Simulation summary

compound, case, functional, remark, D(0 K) [eV]
"removal of one neutral iodine atom from a free, rearranged BBrI₂⁺ ion to leave BBrI⁺", -, ωB97M-V//ωB97X-D3(BJ), not checked against measurements, 0.89
gas-phase dissociation NMe3⁺ → NMe2⁺ + CH3, parent molecule: trimethylamine, ωB97M-V//ωB97X-D3(BJ), "not checked against measurements; a ground state's spin is unsure; the ion is taken intact, though it has a lower isomer", 4.38
the gas-phase dissociation MoO2(OH)2⁻ → MoO(OH)2 + O⁻, -, ωB97M-V//ωB97X-D3(BJ), "not checked against measurements; unsure, as CCSD(T) disagrees; a ground state's spin is unsure", 6.40
the gas-phase dissociation OH⁺ → O + H⁺, -, ωB97M-V//ωB97X-D3(BJ), not checked against measurements, 4.86
CFClI₂⁻(g) → CFI₂⁻(g) + Cl(g), -, ωB97M-V//ωB97X-D3(BJ), not checked against measurements, 2.40
gas-phase dissociation GeH2F⁺ → GeH2⁺ (as loosely held pieces) + F, -, ωB97M-V//ωB97X-D3(BJ), not checked against measurements, 4.67
the gas-phase dissociation Al(vinyl)Cl2⁺ → Al(vinyl)Cl + Cl⁺, -, ωB97M-V//ωB97X-D3(BJ), not checked against measurements, 8.40
gas-phase dissociation nPrOH⁺ → C2H5 + CH2OH⁺, parent molecule: 1-propanol, ωB97M-V//ωB97X-D3(BJ), not checked against measurements, 1.34
the gas-phase dissociation BCl2(NSi2H6)⁻ → BCl(NSi2H6) + Cl⁻, -, ωB97M-V//ωB97X-D3(BJ), not checked against measurements; the ion is at best metastable, 1.57
gas-phase dissociation HfCl(NMe2)2⁻ → Hf(NMe2)2 + Cl⁻, -, ωB97M-V//ωB97X-D3(BJ), not checked against measurements, 2.01
gas-phase dissociation RuH2(PF3)3⁺ (rearranged) → RuH2(PF3)2⁺ (rearranged) + PF3, -, ωB97M-V//ωB97X-D3(BJ), not checked against measurements, 1.85
gas-phase dissociation Hmmp⁺ → CH3OCH2C(CH3)2 + OH⁺, parent molecule: 1-methoxy-2-methyl-2-propanol, ωB97M-V//ωB97X-D3(BJ), not checked against measurements, 8.38